DFT results

compound, symmetry, case, method, remark, result
single Ge impurity atom in H-free SiOC glass with 9% C, -, "ground-state site in each structural model, averaged over models", r2SCAN, "not checked against measurements; the glass is a bond-switching model; a charge between them is left out, as it didn't stay on the guest", transition level (0/+2) above Ev 1.98 eV
4H-SiC, -, "pair made of a Cl substitutional on C and a Ga substitutional on Si (ClC–GaSi), 4H polytype, charge +2, on the C site with 4 Si at 1.89 Å and the Si site with 4 C at 1.89 to 1.90 Å, atom: Ga with 3 C at 1.93 Å and 1 Cl at 2.37 Å, part of the defect", HSE06 ΔSCF on r²SCAN geometries, "such values missed their lab check, which had only other elements", ΔEB(Ga 2p) relative to Ga_Si (q = -1) 2.07 eV
rutile GeO2, P42/mnm, "Co substitutional on Ge (CoGe), charge 0, spin 1/2, about D2h symmetry, nucleus: O with 3 Ge at 1.86 to 1.91 Å, 3.46 Å from the atom with the most spin, mean of 4 alike", r²SCAN on HSE06 geometries, -, eQV_zz/h at the ¹⁷O nucleus 7.71 MHz; local spin population from Voronoi analysis 0.001 electrons
alpha-GaN, -, "K substitutional on Ga (KGa), charge -1, spin 1/2, about Cs symmetry, nucleus: N with 4 Ga at 1.93 to 1.96 Å, 2.81 Å from the atom with the most spin, mean of 2 alike", r²SCAN on HSE06 geometries, -, ¹⁴N quadrupole coupling constant e²qQ/h -0.25 MHz; local spin population from Voronoi analysis 0.044 electrons
α-cristobalite SiO2(101) with 4.9 single silanols per nm², -, "reaction O-SiI3* + NH3 → O-SiI2(NH2)* + HI (co-reactant's ligand exchange; following O-H* + SiI4 → O-SiI3* + HI; the grafted Si is bonded to one O of the surface), 1.63 nm² cell", transition-state theory on rev-vdW-DF2//r²SCAN+rVV10, r2SCAN+rVV10 missed its lab check on barriers, common logarithm of the reaction rate in s⁻¹ per open site under 1 Torr of reactant gas at 100 °C 2.3; common logarithm of the reaction rate in s⁻¹ per open site under 1 Torr of reactant gas at 200 °C 2.4; common logarithm of the reaction rate in s⁻¹ per open site under 1 Torr of reactant gas at 300 °C 2.5; common logarithm of the reaction rate in s⁻¹ per open site under 1 Torr of reactant gas at 400 °C 2.6; log10(k/s⁻¹) from the adsorbed state at 100 °C 5.6; log10(k/s⁻¹) from the adsorbed state at 200 °C 7.5
amorphous Al2O3 on amorphous InGa3Zn2O8, -, O atom (bonded to 3 Al at 1.77 to 1.85 Å; 3.2 Å from the defect's centre; 3.5 Å into the amorphous Al2O3 from the interface) at an O vacancy (charge +2; 1.2 Å into the amorphous Al2O3 from the interface) in a stack, PBEsol ΔSCF on HSE06 geometries, atoms' shifts narrowly missed their lab check; one small model of the interface; includes a wider rearrangement of the stack; atoms move off their sites, "O 1s core-level shift relative to the same atom in the defect-free structure 1.01 eV; O 1s ΔBE, initial-state part (with defect minus without, same atom) 0.95 eV; final-state (screening) contribution to the O 1s binding energy shift relative to the same atom in the defect-free structure 0.06 eV"
antipolar orthorhombic (Pbca) HfO2 with Y on 6.25% of the cation sites and compensating vacancies on 1.56% of the O sites, -, "clamped to the polar phase's (111) plane at +1% biaxial strain, in its own lowest orientation, one quasi-random Hf30Y2O63 cell", PBEsol, not checked against measurements, "shortest edge length of the pseudo-cubic unit cell 5.061 Å; pseudocubic lattice parameter bpc, with apc ≤ bpc ≤ cpc 5.086 Å; pseudocubic long-axis length 5.243 Å"
cubic InP, F-43m, "pair made of a Mg substitutional on In and a missing P atom (MgIn–VP), charge +1, spin 1/2, about C3v symmetry, nucleus: In with 3 P at 2.52 Å, with the most spin, mean of 3 alike", HSE06, this charge is never the stable one; the isotropic part lacks core polarization, ¹¹⁵In hyperfine A-tensor eigenvalue with the smallest absolute value 160 MHz; intermediate-magnitude principal value of the ¹¹⁵In hyperfine tensor 161 MHz; A(¹¹⁵In) principal value (largest in magnitude) 309 MHz
TiSi, Pnma, "K diffusing by the vacancy mechanism, replacing silicon, paired with a silicon vacancy, with b < c < a", optB86b-vdW on r²SCAN geometries, not checked against measurements; an upper bound; activation energies built on it missed their lab check, activation energy for migration in the [010] direction 2.34 eV; upper estimate of the hopping barrier for two-dimensional migration within the (100) plane 4.23 eV; upper bound on the 3D migration barrier 4.35 eV; energy of the highest solute–vacancy exchange transition state above the lowest-energy solute–vacancy pair 2.34 eV
the reactant complex of the gas-phase abstraction Ru(chd)(CO)3 + O → Ru(cyclo[CH2CHCHCHCHCH])(CO)3 + OH, -, "triplet; chd: 1,3-cyclohexadiene", ωB97X-D3(BJ), -, ΔS with respect to the free reactants at 298 K and 1 bar -96.1 J/(mol K); bond length d_Ru–O of the additional bond between the two reacting species 1.86 Å; Mayer bond order of the additional Ru–O bond between the two reactants 1.19; Hirshfeld group charge Q of the atoms originating from the first reactant 0.29 e; fragment spin population of reactant 1 1.00
"C49-TiSi2(021), Si-terminated, with one top-plane Si replaced by Br", -, "axes a < c < b, Br relaxes off the site", RPBE on rescaled rev-vdW-DF2 geometries, the same calculation in rev-vdW-DF2 missed its lab check on pure metals; the real surface would probably be partly covered by its own adatoms, ΔE for host + HBr(g) → host with Br replacing one Si + ½ H2(g) + Si(s) -1.24 eV; segregation energy relative to the equivalent site 5.4 Å below the surface (negative if this site is favored) -4.69 eV
the (11-21)[1-100] symmetric tilt grain boundary in hcp Ti, -, "pulled along its normal at 0 K with the lateral lattice held, 36-site bicrystal 5.1 Å across at its narrowest with boundaries 13 Å apart, 520 eV cutoff, strain counted from the clean bicrystal's length, tension positive", r2SCAN, a lower structure of the boundary may exist; the cell's two boundaries interact, normal traction at 18% strain 16.9 GPa; normal traction at 21% strain 17.7 GPa; normal traction at 24% strain 18.5 GPa; normal traction at 24.75% strain 18.7 GPa; normal traction at 25.5% strain 17.6 GPa; normal traction at 27% strain 17.0 GPa